PBE predicts that Hf-site Nb in Hf2Au (I4/mmm) (25% Nb doping) has an electronic density of states near the Fermi level (within about 0.4 eV) of 0.822 states/eV per atom.

LDA gives Si substituting for Co in NiCo2S4 (I41/amd) (1 in 8) an electronic density of states near the Fermi level (within about 0.4 eV) of 0.579 states/eV per atom.

LDA predicts that Mo3MnAl2 (P4mm) has an electronic density of states near the Fermi level (within about 0.4 eV) of 0.707 states/eV per atom.

r2SCAN predicts that Ba-site Eu in BaSr (Pm-3m) (sublattice concentration 1/16) has an electronic density of states near the Fermi level (within about 0.4 eV) of 1.510 states/eV per atom, a spin polarization near the Fermi level of 5.08 %, a M_tot per cell of 7.19 μB and a maximum local spin moment of 7.318 μB.